a (312)-oriented AlCu₃Ho₃Si₂ surface (space group Cmc2₁, no. 36) was studied in r2SCAN (remark: perhaps lowered by a distortion), where its surface energy γ equals 1.32 J/m^2.

Within r2SCAN, with faces that a learned potential relaxed and DFT didn't, Nb4W5 (space group Im-3m) is found to have a 5 nm particle formation energy from slabs optimized with a machine learning potential rather than DFT of 0.392 eV/atom.

Within r2SCAN+U+rVV10, MnSe₂O₇ (space group P3̄, no. 147) is found to have a theoretical density of 4.22 g/cm3 and a signed distance to the hull of all other phases (positive above) of 83 meV per atom.

Within r2SCAN, the (131) surface of Y2Zn3 (space group Cmcm) is found to have a vacuum work function of 3.53 eV.

Within r2SCAN, Nb₃Ta₂O₁₂ (space group Pbcn, no. 60) (remark: with most of the surface rearranged) is found to have a particle elongation (Gibbs–Wulff construction) of 1.05, a Wulff shape flatness of 1.13, an average surface energy γ_avg of the Wulff particle of 0.72 J/m^2 and a formation energy at a particle size of 5 nm of -2.751 eV/atom.

Within r2SCANh, Cd₁₅PdGe₈Si₈P₃₂ (space group I4̄, no. 82) is found to have a net magnetization of 0.00 Bohr magnetons per atom.

Within r2SCAN+rVV10, ZrSiBi (space group I4/mmm, no. 139) is found to have a shear modulus μ of 69 GPa and a Young's modulus of 167 GPa.

Within r2SCAN+rVV10, K2CuVTe4 (space group Fddd) is found to have a formation energy of -0.69 eV/atom.

CuYLi₂I₆ (space group Pmn2₁, no. 31) was studied in r2SCAN+rVV10, where its net magnetization equals 0.00 Bohr magnetons per atom.

Within r2SCAN, a (101̄4)-oriented NbBa₂TlO₆ surface (space group R3̄, no. 148) is found to have an ionization potential (IP) of 6.01 eV.

Within the study of a defect (r2SCAN, against HSE06's band edges), an interstitial H atom (Hᵢ) in Ho₃PON₄ (space group I4/mcm, no. 140) is found to have an E_f(H_i⁺, EF = E_VBM) of -0.39 eV and an energy of formation of the defect with the Fermi energy at the gap centre, in the growth limit that favours it of 0.97 eV.

The (011) surface of CuCrO4 (space group C2/c) was studied in r2SCAN+U+rVV10, where its surface energy γ equals 0.56 J/m^2.

BaRuO₃ (barium ruthenium trioxide) (space group P6₃/mmc, no. 194) was studied in r2SCAN, where its average surface energy γ_avg of the Wulff particle equals 0.90 J/m^2, its fraction of the Wulff shape covered by the predominant {hkl} family equals 39 %, its Wulff shape flatness equals 1 and its formation energy at a particle size of 5 nm equals -1.929 eV/atom.

CrLiF₆ (space group R3̄, no. 148) was studied in r2SCAN+U (remark: the magnetic order is undecided), where its maximum atomic magnetic moment μ_max equals 0.87 μ_B, its saturation magnetization equals 0.13 T and its energy change from FM to the most stable non-FM ordering equals 1 meV per magnetic atom.

Within r2SCAN, Ca4Cu5Ag (space group C2/m) is found to have a theoretical density of 4.74 g/cm3, an atomisation energy per atom of 3.19 eV/atom and a DOS(EF) of 0.48 per eV per atom.

Within HSE06, ScAsO₃ (space group Pnma, no. 62) is found to have a calculated band-gap energy of 3.27 eV.